DFT results

Within DFT-r2SCAN, ordered In₀.₇₅Ga₀.₂₅P (space group P4̄3m) (gap: name G₀W₀ from r²SCAN gap 1.662 direct_gap 1.662, wavelength: 589) is found to have an α at λ = 589 nm of 3.87 per μm and a theoretical E_P at the smallest direct gap of 12.88 eV. KNbO₃ (space group P4mm) was studied in DFT-r2SCAN, where its cubic lattice constant a_0 from the r²SCAN meta-GGA equals 3.996 Å, its wavenumber of the lowest-lying polar optical mode with the r2SCAN meta-GGA equals -214 cm⁻¹, negative if imaginary, its depth of the deepest polar potential well (r2SCAN) equals 43.6 meV per formula unit, its P_s at the well minimum (r2SCAN) equals 50.8 μC cm⁻² and its polar-mode effective charge (r2SCAN) equals 11.86 e. SrLaNiFeO₆ (space group R3) was studied in DFT-HSE06, where its Heyd–Scuseria–Ernzerhof (HSE06) energy gap E_g equals 0.12 eV. LiMnSiO₄ (space group P2₁2₁2₁) was studied in DFT-r2SCAN, where its V/N equals 9.9 Å3/atom. Within DFT-r2SCAN, In2GaP3 (space group Imm2) is found to have an electron density-of-states effective mass of 0.10 m_0, a hole DOS mass of 0.65 m_0 and a low-frequency dielectric constant ε(0) of 12.4. Within DFT-r2SCAN, LiEuN (space group P42/mmc) is found to have a theoretical band gap of 0.00 eV. Within DFT-HSE06, perovskite-type RbNbO₃ (space group Amm2) is found to have a HSE06 energy penalty for displacements alternating between neighboring chains at the X point of 1.02 eV/Å², a HSE06 energy penalty for alternating displacements along a chain at the X point of 44.5 eV/Å² and a minimum tilt stiffness calculated with HSE06 of 3.1 eV/Å² for each anion that moves. ordered Mg₀.₇₅Zn₀.₂₅O (space group Pm3̄m) (density: 18, kelvin: 300, masses: electron 0.3 hole 6.54) was studied in the equilibrium of free and self-trapped holes, where its Fermi level relative to the VBM at 300 K equals 0.47 eV and its percentage of dopant charge neutralized by native defects equals 95 %.